Simulation summary

Crystal; Symmetry; Case; Theory; Remark; Result
product complex of the gas-phase protolysis RhF6 + CH3C(O)OH → Rh(CH3C(O)O)F5 + HF; -; quartet spin state; ωB97X-D3(BJ); -; "Rh-F internuclear distance for the bond broken in going from reactants to products 3.75 angstrom; Mayer bond order of the Rh–F bond broken in the reaction 0.00; H-O internuclear distance for the bond broken in going from reactants to products 2.96 angstrom; Mayer bond order of the H–O bond broken in the reaction 0.00; separation of the rhodium and oxygen atoms between which the reaction forms a bond 2.04 angstrom; Rh-O MBO (bond formed on reaction) 0.48"
uncovered (110) face of molybdenum; -; band of the scissor of CH2 bonded to C and Zn (one mode per cell) at the reacting site after the step ZnEt2 → ZnEt* + Et*, cell area 1.1 nm²; DFT-PBEsol; "such values missed their lab check in r2SCAN+rVV10; the product may have lower forms"; ω_harm 1374 1/cm
4H-SiC; P63mc; C on Si's site next to a vacancy of Si, in its lowest form at each charge; DFT-HSE06; "the spin is unsure; not checked against measurements"; "(1-/2-) defect level above the top of the valence band 2.34 eV; pressure dependence of the (-1/-2) level above E_V, d(E_T − E_V)/dP 5 meV/GPa; pressure dependence of the (-1/-2) level depth below E_C, d(E_C − E_T)/dP -3 meV/GPa"
Ni2Al3; P-3m1; dissolved Hf, rich limits set by the pure elements or spontaneous vacancies, ignoring other compounds; RPBE on r²SCAN geometries; "the same calculation in r2SCAN missed its lab check; this route is in doubt"; "activation energy for Al-vacancy-mediated diffusion at equilibrium under Ni-rich conditions, referenced to the most stable site 2.28 eV; equilibrium activation energy for diffusion by the Al vacancy mechanism, relative to its most stable site (Al-rich limit) 3.27 eV"
α-cristobalite SiO2(101) with a single-silanol density of 4.9 nm⁻²; -; "reaction Zn-O-H* + Sn(NMe2)4 → Zn-O-Sn(NMe2)3* + HNMe2 (next cycle's ligand exchange; following O-H* + ZnMe2 → O-ZnMe* + CH4 and then O-ZnMe* + H2O → O-Zn(OH)* + CH4; the grafted Zn is bonded to one O and one OH of the surface), 1.63 nm² supercell"; transition-state theory on RPBE//r²SCAN+rVV10; "r2SCAN+rVV10 missed its lab check on barriers; the barrier may be largely the molecule's release from another site"; "base-10 logarithm of the forward reaction rate constant (s⁻¹) from the adsorbed complex at 100 °C 11.6; base-10 logarithm of the forward reaction rate constant (s⁻¹) from the adsorbed complex at 200 °C 11.8; base-10 logarithm of the forward reaction rate constant (s⁻¹) from the adsorbed complex at 300 °C 11.9; base-10 logarithm of the forward reaction rate constant (s⁻¹) from the adsorbed complex at 400 °C 12.0"
ZnO in the NaCl (B1) structure containing 4.17% lithium and 4.17% boron on the metal sites; -; 0 GPa, Zn44Li2B2O48 quasirandom supercell, single configuration; DFT-r2SCAN; not checked against measurements; unit-cell dimension a 4.267 angstrom
one adsorbed titanium atom at a step with a triangular microfacet (B type) on the (111) surface of gold; -; -; transition-state theory on PBEsol with r²SCAN+rVV10's prefactor; "the same calculation in r2SCAN+rVV10 missed its lab check on barriers; the adatom is metastable, as it's lower once it enters or rearranges the surface; only a scale, as the barrier is under 3 kT"; "rate constant k(250 °C) per path for terrace hops 2e+11 s⁻¹; rate constant k(400 °C) per path for terrace hops 3.8e+11 s⁻¹"
N6Ta5; #193; Cr_{i}; RPBE on r²SCAN geometries; not checked against measurements; dissolution energy of Cr, referenced to bulk Cr 2.25 eV